Task: estimate the DD-PBE0 on HSE06 geometries result for a sulfur-on-carbon substitution neighboring a magnesium-on-silicon substitution in 4H-carborundum (No. 186) (4H polytype, charge +1, spin 1/2, on the quasi-cubic site of C and the quasi-cubic site of Si, about C1 symmetry, nucleus: S with 3 Si at 2.16 to 2.17 Å and 1 Mg at 2.36 Å, part of the defect, 3.29 Å from the atom with the most spin).
Answer: CQ(³³S) 12.4 MHz and spin density integrated over the atom's Voronoi cell 0.005 electrons

Q: What does HISS give for an N vacancy in the near-interface region of Si₃N₄ on polar-face Al₀.₂₅Ga₀.₇₅N (0.8 Å into the Al0.25Ga0.75N from interface 2, the N face, (000-1), of Al0.25Ga0.75N against Si3N4, total charge +1, reaction: the N vacancy + H2 → 2 H on its cations) (remark: one path at one site in one model; the H2 is bound to the site; a doubtful saddle; no saddle lies above both ends; more than one step, with one saddle converged; the path dips below its end; not checked against measurements)?
A: The Ea,rev is 1.48 eV.

Task: estimate the r2SCAN+rVV10 result for ZrCl4 adsorbed on Ge(110), with one H on each top Ge atom (coverage 0.74 per nm², intact).
Answer: min. nonbonded d(Zr···H), Zr in adsorbate, H in surface 2.78 angstrom and maximum change in Zr–Cl bond length upon adsorption 0.011 angstrom

Q: What does DD-r2SCAN give for an iridium-on-zinc substitution in ZnO (zinc monoxide) (net spin moment: 1 μB for charge +2, 2 μB for charge +1) (remark: such values missed their lab check)?
A: The ΔE_rel at q = +2, initial geometry q = +1 is 1.09 eV, the Huang–Rhys factor on the q = +2 potential energy surface, starting from the q = +1 structure is 32, the ħω_eff, charge state q = +2, along the +2/+1 configuration coordinate is 31 meV, the ΔE_rel at q = +1, initial geometry q = +2 is 1.13 eV, the Huang–Rhys factor on the q = +1 potential energy surface, starting from the q = +2 structure is 36 and the ħω_eff, charge state q = +1, along the +2/+1 configuration coordinate is 28 meV.

Q: What does HSE06 on r2SCAN+rVV10 geometries give for (Sc, P):Hf₀.₅Zr₀.₅O₂, antipolar orthorhombic Pbca, Sc/(all cations) = 3.12%, P/(all cations) = 3.12% (stress-free, Hf₁₅Zr₁₅ScPO₆₄ SQS supercell, one configuration) (remark: not checked against measurements)?
A: The ΔE relative to the polar Pca2_1 phase is 1.4 meV per formula unit.

Task: estimate the PBEsol on HSE06 geometries result for a rhodium-on-aluminum substitution in alpha-aluminum(III) oxide (charge +2, spin 1, about C1 symmetry, nucleus: Rh with 6 O at 1.84 to 1.98 Å, part of the defect and with the most spin).
Answer: spin density integrated over the atom's Voronoi cell 0.955 electrons

Task: estimate the BEEF-vdW on rev-vdW-DF2 geometries result for an ordered monolayer of the sulfonic acid C12H26O3S (R-SO3H → RSO3* + ½ H2, R = dodecyl) on bare Ni(111) (3.85 molecules per nm², 1 per cell) (remark: this kind of calculation missed its lab check; such changes were mostly too negative).
Answer: work-function modification Δϕ due to the coating -0.22 eV

Task: estimate the DFT-r2SCAN result for an O atom (bonded to 3 In and 1 Ga; 3.20 Å from the defect) at an O vacancy holding two H (charge 0; as two H on metals; the missing O was bonded to 1 In and 2 Ga; nearest metals Ga at 2.0 Å, Ga at 2.2 Å, In at 2.7 Å, In at 3.4 Å and In at 3.6 Å) in amorphous In-Ga-Zn oxide (In:Ga:Zn = 3:1:1) (remark: such values missed their lab check; a learned potential made the glass).
Answer: ¹⁷O C_Q 3.90 MHz and η (EFG) 0.41